First-principles data

PBEsol predicts that HgAsP (space group R3m, no. 160) has an incompressibility of 26 GPa. PBEsol predicts that Al2ScSi2 (space group P-3m1, no. 164) has an incompressibility of 86 GPa. PBEsol gives AgLuO (space group P4/nmm, no. 129) an incompressibility of 82 GPa. PBEsol predicts that Ca9Te2Se (space group C2/m) has an incompressibility of 23 GPa. PBEsol gives InNaRb2I2Cl2 (space group P2/m, no. 10) an incompressibility of 15 GPa. BEEF-vdW predicts that RbY2TlS4 (space group P-6m2) has an incompressibility of 42 GPa. PBEsol predicts that SbAuNiSn (space group P3m1, no. 156) has an incompressibility of 108 GPa. HSE06 predicts that HfMgSb (space group P4/nmm, no. 129) has an incompressibility of 79 GPa. MACE-MPA-0 (machine-learned potential) predicts that AgCrHf (space group P4/nmm, no. 129) has an incompressibility of 107 GPa. HSE06+D3(BJ) gives W2Se3Te (space group P-6m2) an incompressibility of 70 GPa. PBEsol gives CaCu2Ga3 (space group P6/mmm) an incompressibility of 86 GPa. PET-OMat-S (machine-learned potential) predicts that VNi6Sn (space group P4/mmm) has an incompressibility of 180 GPa. MACE-MPA-0 (machine-learned potential) gives Zn6ZrLa (space group P-6m2, no. 187) an incompressibility of 68 GPa. PBEsol gives NiCoIrTa (space group I-4m2, no. 119) an incompressibility of 275 GPa. SevenNet-0 (machine-learned potential) gives MgRbK3As2 (space group R3m, no. 160) an incompressibility of 13 GPa. r2SCAN gives SnIn5 (space group C2/m, no. 12) an incompressibility of 40 GPa. PET-OMat-S (machine-learned potential) predicts that Ir2Co2Sb4TeSe3 (space group P1, no. 1) has an incompressibility of 111 GPa. MACE-MPA-0 (machine-learned potential) predicts that Ba2SiGe (space group Amm2, no. 38) has an incompressibility of 30 GPa. r²SCAN+rVV10 predicts that ZnCd2Mg3O6 (space group Amm2, no. 38) has an incompressibility of 137 GPa. PET-OMat-S (machine-learned potential) predicts that In2AlCo4Ge (space group Pmmm, no. 47) has an incompressibility of 140 GPa. LDA gives Cu4LaSrSi4 (space group Cmmm, no. 65) an incompressibility of 115 GPa. EAM (force field) gives Pt5Co4 (space group I4/mmm, no. 139) an incompressibility of 249 GPa. PBEsol predicts that NbMo2Ru (space group Ama2) has an incompressibility of 268 GPa. Stillinger-Weber (force field) gives ZnCd2S2Te (space group P3m1, no. 156) an incompressibility of 68 GPa. PET-OMAD-S (machine-learned potential) gives GeSi3O8 (space group P2/m) an incompressibility of 268 GPa. PBEsol predicts that Ni8MoCr (space group P4/m, no. 83) has an incompressibility of 252 GPa. PBEsol predicts that ZrTiNSe (space group P-6m2) has an incompressibility of 173 GPa. PBEsol gives LiScPtSn (space group F-43m) an incompressibility of 117 GPa. PBEsol predicts that CuLa2CaSr (space group P4/mmm, no. 123) has an incompressibility of 29 GPa. rVV10 predicts that ZnCdI3Br (space group P1, no. 1) has an incompressibility of 10 GPa. MACE-MPA-0 (machine-learned potential) gives IrRuZrSc (space group F-43m, no. 216) an incompressibility of 170 GPa. PBEsol predicts that Ag2Ca3Si (space group P4/mmm, no. 123) has an incompressibility of 46 GPa.